* silver tetrachloroaluminate (AgAlCl₄) (Pc): r2SCAN+rVV10 formation energy from the elements -1.5 eV atom⁻¹
* cubic Laves phase SrPd2 (Fd-3m): r2SCAN, for the best-conducting or the mean polarisation (remark: above a zero of ε1 at 0.40 eV that is too damped to count) energy ħω_pl of the lowest plasma resonance (highest-conductivity or mean polarisation) 8.02 eV
* thallium nickel manganese oxide Tl₂NiMnO₆ (R3): r2SCAN+U volumetric mass density 8.72 g/cm³, E_hull (compound itself excluded from the hull) 74 meV/atom
* CsCl-type MgRh (Pm-3m), element: Rh: r2SCAN, initial state alone average Rh 3d5/2 binding energy in the initial-state approximation 305.64 eV, initial-state ΔE_B of Rh 3d5/2 (max − min over sites) 0.00 eV
* CaBe2Ge2 (I4/mmm): r2SCAN+rVV10 total magnetic moment per atom 0.0 μB per atom
* LaPdGe (I41md): linear response in PBEsol total EPC strength 0.72
* NdRu2B2 (Fddd): PET-OMat, Reuss's bound at 300 K (on a structure that the potential relaxed and DFT didn't) Reuss bulk modulus at 300 K from a machine-learning interatomic potential 163 GPa
* rock-salt ScSe (Fm-3m): PET-OMAD, harmonic (on a structure that the potential relaxed and DFT didn't) lowest Γ-point optical phonon frequency from a machine-learned potential (negative if imaginary) 246 cm-1, MLIP highest zone-center phonon frequency without the non-analytical correction 246 cm-1, phonon ω_min over cell-doubling q (ML potential, < 0 if imaginary) 72 cm-1, frequency of the most unstable phonon mode with a machine-learned interatomic potential (negative, or 0 if all modes are stable) 0 cm-1, highest phonon frequency from a machine-learned interatomic potential 250 cm-1, first moment of the normalised phonon DOS from a machine-learned potential 171 cm-1
* lithium hydride Li₄H (R3̄m): DFT (PBEsol) Allen–Dynes logarithmic average frequency 21.9 meV, defect-free London length λ_L 47 nm, superconducting coherence length in the clean limit 256 nm, relative spread of the superconducting gap Δ_k across the Fermi surface 97 %, λ_ep⟨(ħω)²⟩ 865 meV²
* Ba2CaF6 (I4/mmm): HSE06 hybrid DFT calculated lowest direct bandgap 8.66 eV
* YTi₂Ga₄ intermetallic (I4/mmm): r2SCAN+rVV10 largest local moment 0.74 μ_B, magnetic polarization J 0.00 T, absolute spin polarisation at the Fermi level 0.0 %, energy by which FM order is favored over the best competing order -13 meV per magnetic atom
* Th3As4 (I-43d), temperature: 600, bands: hse06, carriers: electrons, doping: 19: strained cells' levels (r2SCAN, without spin-orbit coupling) electron deformation potential 3.5 eV
* KPtSi (Pnma): r2SCAN+rVV10, for the best-conducting or the mean polarisation energy ħω_pl of the lowest plasma resonance (highest-conductivity or mean polarisation) 2.50 eV
* Ba₂Zn₂As₂O (P4̄m2): r2SCAN meta-GGA calculated Kane parameter E_p for the transition across the lowest direct bandgap 1.21 eV, calculated offset of the absorption edge above E_g 0.13 eV
* LiCuAl₅ intermetallic (P4/mmm): r2SCAN meta-GGA volumetric mass density 3.06 g/cm³, cohesive energy E_c 3.45 eV atom⁻¹, density of states at the Fermi level 0.296 per eV per atom
* KRh2P2 (I4/mmm), wavelength: 633, thickness: 10: PBEsol, for the best-conducting or the mean polarisation energy ħω_pl of the lowest plasma resonance (highest-conductivity or mean polarisation) 14.46 eV
* Y₂Rh₃Ga intermetallic (R3̄m): r2SCAN+rVV10 formation energy from the elements -0.9 eV atom⁻¹
* LiIrAuIn₄ intermetallic (P4/mmm): DFT (PBEsol) minimum eigenvalue of the electron-phonon resistivity tensor ρ_e-ph at 300 K 13.61 micro-ohm cm, resistivity anisotropy ρ_max/ρ_min 1.15, phonon-limited electrical resistivity at 77 K from the Ziman formula 3.04 micro-ohm cm, phonon-limited temperature coefficient of resistivity α (300 K) 0.34 % per K, Drude relaxation time at 300 K 8.7 fs, plasma frequency (PBEsol) 6.30 eV
* LaMgCd intermetallic (P6̄m2): DFT (PBEsol) formation energy from the elements -0.3 eV atom⁻¹
* PrPd5Cu2 (I4/mmm): DFT (PBEsol) B_0 152 GPa
* Lu5PtTe4 (R-3m): r2SCAN+rVV10 photon-energy span of the hyperbolic band 0.00 eV, C* 17, color coordinate L* 64, CIELAB a* 5, CIELAB b* 16, lowest plasma energy ħω_p over all polarisations 2.19 eV
* BaSmFe2O5 (P4/mmm): r2SCAN meta-GGA volumetric mass density 6.82 g/cm³, E_hull (compound itself excluded from the hull) 11 meV/atom
* neodymium rhodium phosphide NdRh₃P (P4mm): r2SCAN, with a core hole mean E_B(Rh 3d5/2) with the core hole included 306.73 eV, range of Rh 3d5/2 core-level binding energies across sites 0.21 eV
* cesium persulfate (Cs₂S₂O₈) (C2/m), gap: G0W0: the Bethe-Salpeter equation (on r2SCAN's bands) Bethe-Salpeter binding energy E_b of the first singlet exciton 3.830 eV, first bright exciton energy above S_1 2020 meV, energy spacing from the lowest singlet exciton (S_1) to the first nondark one 1082 meV, total oscillator strength of the first bright excitonic transition 0.12 per nm³, oscillator strength of the first bright exciton along its strongest polarization direction 0.3 per nm³, exciton singlet–triplet splitting 1088.6 meV